formula, symmetry, system, functional, remark, result
TiPt2Se5Te, P3m1, -, PBEsol, doubtful: it includes the strain energy of another functional's geometry, formation enthalpy -0.5 eV atom⁻¹
monoclinic C5H4N2O2, P21/m, -, HSE12s, -, electron effective mass m* 2.60 mₑ
cubic SeF6, Im-3m, at 6 GPa, rev-vdW-DF2, -, calculated band gap E_g 3.7 eV
LaLuP2, R-3m, -, rMS-RPBEl, -, calculated band gap E_g 0.0 eV
rhombohedral Sc2Co3Sn2, R3m, on the lattice of Ti2Co3Sn2, r2SCAN, -, average DOS within approximately ±0.2 eV of the Fermi level 0.594 states/eV per atom
monoclinic Cd3Zn2Te5, Cm, +0.8% biaxial strain in the (100) plane, PBEsol, -, energy relative to the unstrained structure 0.800 meV/atom; ⟨σ_∥⟩ (tension positive) 0.574 GPa
trigonal Ni2In3, P-3m1, -, PBEsol, -, average DOS within approximately ±0.2 eV of the Fermi level 0.327 states/eV per atom
monoclinic TaNbI6Br2, C2, -, SG4, -, calculated band gap E_g 0.3 eV